{"compound": "CaMgO6", "space_group": "C2", "method": "r²SCAN", "calculated band gap [eV]": 3.22}
{"compound": "Pt3Ni5(110) slab", "space_group": "P4/mmm", "system": "5.6 Å thick film", "method": "HSE", "calculated band gap [eV]": 0.00}